Calculated properties

With r2SCAN+rVV10 on rescaled rev-vdW-DF2 geometries, we obtain for a single H_Si defect 0.6 Å beneath the Si-terminated (111) surface of C54-TiSi2 (axes a < b < c, H sits at the side of the vacancy, whose formation is included) (remark: the same calculation in rev-vdW-DF2 missed its lab check on pure metals; the clean surface is partly reconstructed) a substitution energy (H taken from gaseous ½ H2, Si returned to solid Si) of 0.81 eV and an E_segr from a like site at 4.4 Å depth to this site (negative if exothermic) of -1.07 eV.
With HSE06 on r2SCAN geometries, we obtain for an O atom (bonded to 4 In; 2.71 Å from the defect) at interstitial H (charge -1; as H on metal; nearest metals In at 1.9 Å, In at 2.0 Å, In at 2.7 Å, Zn at 2.9 Å and In at 3.2 Å) in amorphous mixed oxide of indium, gallium and zinc in the atomic proportions 3:1:1 (remark: such values missed their lab check; a learned potential made the glass; usually not the lowest form at this charge; includes a lasting rearrangement of the glass) a ¹⁷O C_Q of -2.48 MHz.
Calculations on the gas-phase reaction HfCpCl3 + SiH(NH2)3 → HfHCl3 + Si(NH2)3(cyclo[CHCHCHCHCH]) (second reactant: a molecular model of a hydride on nitride; surface modeled: silicon nitride) with transition-state theory with Eckart tunneling on r2SCAN-D4//ωB97X-D3(BJ) (remark: not checked against measurements; another of the model's groups binds in the highest saddle, which may lie too low) yield a log₁₀ of the rate coefficient in cm³ molecule⁻¹ s⁻¹ at 100 °C in the high-pressure limit of -34.9, a log₁₀ of the rate coefficient in cm³ molecule⁻¹ s⁻¹ at 200 °C in the high-pressure limit of -30.4, a log₁₀ of the rate coefficient in cm³ molecule⁻¹ s⁻¹ at 300 °C in the high-pressure limit of -28.0 and a log₁₀ of the rate coefficient in cm³ molecule⁻¹ s⁻¹ at 400 °C in the high-pressure limit of -26.4.
Calculations on ruthenium interstitial migration in N3 Ta4 [I4/mmm] (an ordered alloy) with optB86b-vdW on r2SCAN geometries (remark: not checked against measurements; a lower path may be missing) yield a barrier to migration parallel to the (001) plane of 2.95 eV, a barrier to long-range 3D migration of 3.62 eV and a solution energy at the highest saddle point, relative to bulk Ru of 8.70 eV.